{"compound": "Ta2W3", "space_group": "P4/mmm", "method": "DFT (r2SCAN)", "remark": "metallic, and in good metals electrons carry most of the heat", "B/G": 2.72, "P-wave velocity V_P [km/s]": 4.70, "transverse wave speed c_T [km/s]": 2.33, "Debye velocity [km/s]": 2.62, "Debye temperature T_D [K]": 306, "κ_ph,min [W m⁻¹ K⁻¹]": 0.80, "expt.": "Ta0.40W0.60 (alloy, A2 (bcc), Im-3m): Debye temperature = 317 K (calorimetric, low-temperature limit)"}
{"compound": "orthorhombic NiSO4 (nickelous sulfate)", "space_group": "Cmcm", "method": "r2SCAN+U", "B/G": 1.59, "P-wave velocity V_P [km/s]": 6.57, "transverse wave speed c_T [km/s]": 3.84, "Debye velocity [km/s]": 4.26, "Debye temperature T_D [K]": 575, "κ_ph,min [W m⁻¹ K⁻¹]": 1.6}
{"compound": "tetragonal La8Ge5Te", "space_group": "I-4", "method": "DFT (r2SCAN)", "remark": "metallic, and in good metals electrons carry most of the heat", "B/G": 1.87, "P-wave velocity V_P [km/s]": 3.69, "transverse wave speed c_T [km/s]": 2.06, "Debye velocity [km/s]": 2.29, "Debye temperature T_D [K]": 220, "κ_ph,min [W m⁻¹ K⁻¹]": 0.45}
{"compound": "Y4PSe3", "space_group": "I4/mmm", "method": "DFT (r2SCAN)", "remark": "metallic, and in good metals electrons carry most of the heat", "B/G": 1.77, "P-wave velocity V_P [km/s]": 5.19, "transverse wave speed c_T [km/s]": 2.94, "Debye velocity [km/s]": 3.27, "Debye temperature T_D [K]": 339, "κ_ph,min [W m⁻¹ K⁻¹]": 0.75}
{"compound": "Sr4Cu2O7", "space_group": "P21/c", "method": "DFT (r2SCAN)", "B/G": 1.75, "P-wave velocity V_P [km/s]": 5.86, "transverse wave speed c_T [km/s]": 3.34, "Debye velocity [km/s]": 3.71, "Debye temperature T_D [K]": 460, "κ_ph,min [W m⁻¹ K⁻¹]": 1.2}
{"compound": "orthorhombic Ca2Ni2In", "space_group": "Immm", "method": "DFT (r2SCAN)", "remark": "metallic, and in good metals electrons carry most of the heat", "B/G": 2.33, "P-wave velocity V_P [km/s]": 4.45, "transverse wave speed c_T [km/s]": 2.32, "Debye velocity [km/s]": 2.60, "Debye temperature T_D [K]": 281, "κ_ph,min [W m⁻¹ K⁻¹]": 0.67}
{"compound": "La6Mg5In", "space_group": "Cmmm", "method": "DFT (r2SCAN)", "remark": "metallic, and in good metals electrons carry most of the heat", "B/G": 1.77, "P-wave velocity V_P [km/s]": 3.66, "transverse wave speed c_T [km/s]": 2.08, "Debye velocity [km/s]": 2.31, "Debye temperature T_D [K]": 218, "κ_ph,min [W m⁻¹ K⁻¹]": 0.44}
{"compound": "tetragonal TiRh5Al4", "space_group": "P4/mmm", "method": "DFT (r2SCAN)", "remark": "metallic, and in good metals electrons carry most of the heat", "B/G": 2.06, "P-wave velocity V_P [km/s]": 6.53, "transverse wave speed c_T [km/s]": 3.54, "Debye velocity [km/s]": 3.95, "Debye temperature T_D [K]": 494, "κ_ph,min [W m⁻¹ K⁻¹]": 1.3}
{"compound": "orthorhombic Zr3TiBi2", "space_group": "Immm", "method": "DFT (r2SCAN)", "remark": "metallic, and in good metals electrons carry most of the heat", "B/G": 3.71, "P-wave velocity V_P [km/s]": 3.96, "transverse wave speed c_T [km/s]": 1.76, "Debye velocity [km/s]": 1.99, "Debye temperature T_D [K]": 209, "κ_ph,min [W m⁻¹ K⁻¹]": 0.52}
{"compound": "tetragonal Zr2Ni2Sb", "space_group": "P4/mbm", "method": "DFT (r2SCAN)", "remark": "metallic, and in good metals electrons carry most of the heat", "B/G": 2.44, "P-wave velocity V_P [km/s]": 5.26, "transverse wave speed c_T [km/s]": 2.71, "Debye velocity [km/s]": 3.03, "Debye temperature T_D [K]": 350, "κ_ph,min [W m⁻¹ K⁻¹]": 0.89}
{"compound": "orthorhombic Ti4VCo3", "space_group": "Pmmm", "method": "DFT (r2SCAN)", "remark": "metallic, and in good metals electrons carry most of the heat", "B/G": 1.78, "P-wave velocity V_P [km/s]": 6.27, "transverse wave speed c_T [km/s]": 3.55, "Debye velocity [km/s]": 3.95, "Debye temperature T_D [K]": 489, "κ_ph,min [W m⁻¹ K⁻¹]": 1.3}
{"compound": "trigonal NiCo2Te6", "space_group": "P-31m", "method": "r2SCAN+rVV10", "remark": "metallic, and in good metals electrons carry most of the heat", "B/G": 2.29, "P-wave velocity V_P [km/s]": 3.27, "transverse wave speed c_T [km/s]": 1.72, "Debye velocity [km/s]": 1.92, "Debye temperature T_D [K]": 203, "κ_ph,min [W m⁻¹ K⁻¹]": 0.47}
{"compound": "monoclinic Zr2Ta3Si4", "space_group": "P21/c", "method": "DFT (r2SCAN)", "remark": "metallic, and in good metals electrons carry most of the heat", "B/G": 1.55, "P-wave velocity V_P [km/s]": 6.13, "transverse wave speed c_T [km/s]": 3.61, "Debye velocity [km/s]": 4.00, "Debye temperature T_D [K]": 468, "κ_ph,min [W m⁻¹ K⁻¹]": 1.1}
{"compound": "monoclinic La3Au7Ge4", "space_group": "C2/m", "method": "DFT (r2SCAN)", "remark": "metallic, and in good metals electrons carry most of the heat", "B/G": 3.50, "P-wave velocity V_P [km/s]": 3.46, "transverse wave speed c_T [km/s]": 1.58, "Debye velocity [km/s]": 1.78, "Debye temperature T_D [K]": 192, "κ_ph,min [W m⁻¹ K⁻¹]": 0.48}
{"compound": "cubic Co3Pt", "space_group": "Pm-3m", "method": "DFT (r2SCAN)", "remark": "metallic, and in good metals electrons carry most of the heat", "B/G": 2.07, "P-wave velocity V_P [km/s]": 5.20, "transverse wave speed c_T [km/s]": 2.82, "Debye velocity [km/s]": 3.15, "Debye temperature T_D [K]": 407, "κ_ph,min [W m⁻¹ K⁻¹]": 1.1}
{"compound": "tetragonal Ni9Ga2Te", "space_group": "P4/mmm", "method": "DFT (r2SCAN)", "remark": "metallic, and in good metals electrons carry most of the heat", "B/G": 2.29, "P-wave velocity V_P [km/s]": 5.63, "transverse wave speed c_T [km/s]": 2.96, "Debye velocity [km/s]": 3.31, "Debye temperature T_D [K]": 435, "κ_ph,min [W m⁻¹ K⁻¹]": 1.3}
{"compound": "Mn2Au3", "space_group": "I4/mmm", "method": "DFT (r2SCAN)", "remark": "metallic, and in good metals electrons carry most of the heat", "B/G": 3.64, "P-wave velocity V_P [km/s]": 3.52, "transverse wave speed c_T [km/s]": 1.58, "Debye velocity [km/s]": 1.78, "Debye temperature T_D [K]": 208, "κ_ph,min [W m⁻¹ K⁻¹]": 0.57}
{"compound": "rhombohedral CuMn3Cr8S16", "space_group": "R3m", "method": "DFT (r2SCAN)", "remark": "metallic, and in good metals electrons carry most of the heat", "B/G": 2.73, "P-wave velocity V_P [km/s]": 6.01, "transverse wave speed c_T [km/s]": 2.98, "Debye velocity [km/s]": 3.35, "Debye temperature T_D [K]": 379, "κ_ph,min [W m⁻¹ K⁻¹]": 0.97}
{"compound": "Sr5MnN5", "space_group": "C2/m", "method": "DFT (r2SCAN)", "B/G": 1.86, "P-wave velocity V_P [km/s]": 4.53, "transverse wave speed c_T [km/s]": 2.53, "Debye velocity [km/s]": 2.82, "Debye temperature T_D [K]": 304, "κ_ph,min [W m⁻¹ K⁻¹]": 0.70}
{"compound": "LaCuAl", "space_group": "Pnma", "method": "DFT (r2SCAN)", "remark": "metallic, and in good metals electrons carry most of the heat", "B/G": 1.69, "P-wave velocity V_P [km/s]": 4.14, "transverse wave speed c_T [km/s]": 2.38, "Debye velocity [km/s]": 2.65, "Debye temperature T_D [K]": 286, "κ_ph,min [W m⁻¹ K⁻¹]": 0.65}
{"compound": "tetragonal Y4GeSe3", "space_group": "I4/mmm", "method": "DFT (r2SCAN)", "remark": "metallic, and in good metals electrons carry most of the heat", "B/G": 1.56, "P-wave velocity V_P [km/s]": 5.08, "transverse wave speed c_T [km/s]": 2.99, "Debye velocity [km/s]": 3.31, "Debye temperature T_D [K]": 340, "κ_ph,min [W m⁻¹ K⁻¹]": 0.73}
{"compound": "trigonal In2SeS2", "space_group": "P-3m1", "method": "r2SCAN+rVV10", "B/G": 1.84, "P-wave velocity V_P [km/s]": 3.64, "transverse wave speed c_T [km/s]": 2.04, "Debye velocity [km/s]": 2.28, "Debye temperature T_D [K]": 236, "κ_ph,min [W m⁻¹ K⁻¹]": 0.52}
{"compound": "orthorhombic CaMn2AsN", "space_group": "Cmcm", "method": "DFT (r2SCAN)", "B/G": 1.39, "P-wave velocity V_P [km/s]": 5.38, "transverse wave speed c_T [km/s]": 3.26, "Debye velocity [km/s]": 3.60, "Debye temperature T_D [K]": 426, "κ_ph,min [W m⁻¹ K⁻¹]": 1.0}
{"compound": "HfTi2Pd2", "space_group": "I4/mmm", "method": "DFT (r2SCAN)", "remark": "metallic, and in good metals electrons carry most of the heat", "B/G": 3.02, "P-wave velocity V_P [km/s]": 4.69, "transverse wave speed c_T [km/s]": 2.25, "Debye velocity [km/s]": 2.53, "Debye temperature T_D [K]": 295, "κ_ph,min [W m⁻¹ K⁻¹]": 0.78}
{"compound": "triclinic Er6CoBr10", "space_group": "P-1", "method": "r2SCAN+rVV10", "B/G": 1.54, "P-wave velocity V_P [km/s]": 2.75, "transverse wave speed c_T [km/s]": 1.62, "Debye velocity [km/s]": 1.80, "Debye temperature T_D [K]": 174, "κ_ph,min [W m⁻¹ K⁻¹]": 0.35}
{"compound": "tetragonal Ca2FeNi3As4", "space_group": "P-4m2", "method": "DFT (r2SCAN)", "remark": "metallic, and in good metals electrons carry most of the heat", "B/G": 2.40, "P-wave velocity V_P [km/s]": 5.07, "transverse wave speed c_T [km/s]": 2.62, "Debye velocity [km/s]": 2.94, "Debye temperature T_D [K]": 344, "κ_ph,min [W m⁻¹ K⁻¹]": 0.89}
{"compound": "monoclinic La4AuPS2", "space_group": "P2/m", "method": "r2SCAN+rVV10", "remark": "metallic, and in good metals electrons carry most of the heat", "B/G": 2.46, "P-wave velocity V_P [km/s]": 4.26, "transverse wave speed c_T [km/s]": 2.19, "Debye velocity [km/s]": 2.45, "Debye temperature T_D [K]": 243, "κ_ph,min [W m⁻¹ K⁻¹]": 0.53}
{"compound": "monoclinic Ca2Mg3Au2Al", "space_group": "Cm", "method": "DFT (r2SCAN)", "remark": "metallic, and in good metals electrons carry most of the heat", "B/G": 2.27, "P-wave velocity V_P [km/s]": 3.94, "transverse wave speed c_T [km/s]": 2.07, "Debye velocity [km/s]": 2.32, "Debye temperature T_D [K]": 243, "κ_ph,min [W m⁻¹ K⁻¹]": 0.56}
{"compound": "orthorhombic CaEr2S4 (calcium erbium sulfide)", "space_group": "Pnma", "method": "DFT (r2SCAN)", "B/G": 1.95, "P-wave velocity V_P [km/s]": 4.78, "transverse wave speed c_T [km/s]": 2.64, "Debye velocity [km/s]": 2.94, "Debye temperature T_D [K]": 307, "κ_ph,min [W m⁻¹ K⁻¹]": 0.69}
{"compound": "monoclinic Y2RhGeSi", "space_group": "C2/m", "method": "DFT (r2SCAN)", "remark": "metallic, and in good metals electrons carry most of the heat", "B/G": 1.55, "P-wave velocity V_P [km/s]": 5.55, "transverse wave speed c_T [km/s]": 3.27, "Debye velocity [km/s]": 3.63, "Debye temperature T_D [K]": 398, "κ_ph,min [W m⁻¹ K⁻¹]": 0.91}
{"compound": "BaMgAu4In2", "space_group": "R-3m", "method": "DFT (r2SCAN)", "remark": "metallic, and in good metals electrons carry most of the heat", "B/G": 3.20, "P-wave velocity V_P [km/s]": 2.89, "transverse wave speed c_T [km/s]": 1.36, "Debye velocity [km/s]": 1.53, "Debye temperature T_D [K]": 159, "κ_ph,min [W m⁻¹ K⁻¹]": 0.38}
{"compound": "orthorhombic K3WO(SH)S3", "space_group": "Pmn21", "method": "r2SCAN+rVV10", "B/G": 1.75, "P-wave velocity V_P [km/s]": 3.53, "transverse wave speed c_T [km/s]": 2.01, "Debye velocity [km/s]": 2.23, "Debye temperature T_D [K]": 230, "κ_ph,min [W m⁻¹ K⁻¹]": 0.50}